Calculated properties

Formula  Space group  Case  Functional  Remark  Result
Bi2In2Sb2Te9  -  tin replacing bismuth (Sn_Bi) in a sheet, 1 out of 4  r2SCAN  -  vacuum work function 5.02 eV
MgRhPdGa  F-43m  neutral Ga-on-Pd antisite, 32-atom cell, from the pure elements  SCAN  doubtful: it includes the strain energy of another functional's geometry  defect formation enthalpy ΔH_f 1.97 eV
Ag-Cu-Au-Sn compound AgCuAu2Sn2  Immm  (001) facet, film thickness 6.8 Å  PET-OMat-S (machine-learned potential)  -  surface formation energy 0.50 J m⁻²
MoPt3  Pmmm  (110) surface, 9.0 Å film  MS-B86bl  -  vacuum work function 5.26 eV